Computed values

1. rock-salt VC, neutral C vacancy defect: r2SCAN with the RPA's correction formation energy of a neutral vacancy of the highest-electronegativity element, including the random phase approximation correction -0.48 eV
2. Mg3Al2 (P4_132), (210) surface: r2SCAN surface energy γ 0.83 J m⁻²
3. Ti2MnFe3 (P6_3/mmc): r2SCAN mean atomic volume 13.5 A^3/atom
4. Gd12Nb3VO28 (C2/m): r2SCAN mean atomic volume 13.5 A^3/atom
5. Hf2Ge (I4/mcm), (112) surface: r2SCAN+rVV10 workfunction 3.74 eV
6. rutile GeO2 (P4_2/mnm), neutral Ge vacancy defect: r2SCAN change in net spin moment caused by a single vacancy 0.00 μB
7. Zn3BeSe4 (P-43m), (331) surface: r2SCAN+rVV10 surface energy γ 0.75 J m⁻²
8. Sc10Ge3Sb3 (P-62m): r2SCAN+rVV10 modulus of elasticity in shear 60 GPa, modulus of elasticity 146 GPa